Computed values

According to DFT-HSE06, a missing N atom near the SiO2-on-Si3N4 interface (at a depth of 6.2 Å in amorphous Si3N4 from interface 2, 3-fold coordinated by Si) (remark: one site in one model; a nearby site is lower; a lower state of another sort isn't counted; this method missed its lab check) has a +1/0 trap level above the valence band edge of amorphous Si3N4 of 1.76 eV, a depth of the (+1/0) defect level below the conduction band edge of amorphous Si3N4 of 2.68 eV, a +1/0 trap level above the valence band edge of amorphous SiO2 of 4.10 eV and a depth of the (+1/0) defect level below the conduction band edge of amorphous SiO2 of 3.37 eV.